crystal & space group & case & method & remark & result \\
\hline
a-InGaZnO4 at a low density of 5.53 g/cm³ & - & In atom (bonded to 5 O; 2.87 Å from the defect) at an O vacancy (charge +2; the missing O was bonded to 2 In and 1 Zn; nearest metals Zn at 2.8 Å, In at 2.9 Å, Zn at 3.2 Å, In at 3.3 Å and Ga at 3.6 Å) & HSE06 on r2SCAN geometries & such values missed their lab check, which had only other elements; a learned potential made the glass & quadrupole coupling C_Q of ¹¹⁵In 385 MHz \\
clean Ru(0001) & - & reaction RuO4 → RuO3* + O* at a full inhibitor layer of butylphosphonic acid (bound by BuPO3H2 → PC4H10O3* + ½ H2; 5.7 per nm²), less one molecule per cell,, 1.57 nm² cell & r2SCAN+rVV10 & other bonds change too; the reference layer relaxed to a lower form & Bader charge of the reacting O atom at the transition state -0.90 e \\
monoclinic HfO2 & P21/c & interstitial Ti, net spin 0 μB at charge 0 and 1 μB at charge -1 & DD-r2SCAN & the spin is unsure; a lower electronic state was found; such values missed their lab check & relaxation energy (charge 0, from the geometry of charge -1) 0.88 eV; Huang Rhys factor (charge 0, from the geometry of charge -1) 40; effective phonon energy (charge 0, along the 0/-1 configuration coordinate) 16 meV; effective phonon energy (charge -1, along the 0/-1 configuration coordinate) 23 meV \\
hydroxylated (101) surface of α-cristobalite SiO2, 4.9 OH nm⁻², all single silanols & - & reaction O-Hf(NEtMe)3* + H2Se → O-Hf(NEtMe)2(SeH)* + HNEtMe (co-reactant's ligand exchange; following O-H* + Hf(NEtMe)4 → O-Hf(NEtMe)3* + HNEtMe; the grafted Hf is bonded to one O and one OH of the surface), 1.63 nm² cell & rev-vdW-DF2//r2SCAN+rVV10 & r2SCAN+rVV10 missed its lab check on barriers; a lower path may exist & activation barrier (from the adsorbed state) 0.60 eV; transition-state energy (relative to the separated reactants) 0.18 eV \\
a-Ta2O5 with a surface OH coverage of 4.7 per nm² & - & reaction O-H* + Ru(tmm)(CO)3 → O-Ru(CO)3(tmm·H)* (Ru(tmm)(CO)3 = tricarbonyl(trimethylenemethane)ruthenium) at a full inhibitor layer of butanethiol (bound by BuSH + OH* → C4H9S* + H2O; 3.1 per nm²), less one molecule per cell,, 1.27 nm² cell, gas at 10 Pa & transition-state theory on ωB97M-V//r2SCAN+rVV10 & not checked against measurements; an unconfirmed saddle; one patch of a glass that a learned potential made; the product can fall back, so it assumes a further step that takes 1 s; the slab has a lower form; with estimated vibrations & log10 of the net rate per site in s⁻¹, ignoring competing reactions (150 °C) -1.7; log10 of the net rate per site in s⁻¹, ignoring competing reactions (250 °C) -4.1; log10 of the net rate per site in s⁻¹, ignoring competing reactions (350 °C) -5.7 \\
elemental silicon & - & Al_i defect, charge +2, spin 1/2, about Td symmetry, nucleus: Si with 4 Si at 2.35 to 2.36 Å, 4.73 Å from the atom with the most spin, mean of 4 alike & r2SCAN on HSE06 geometries & - & net spin on the atom (in its Voronoi cell) 0.001 electrons \\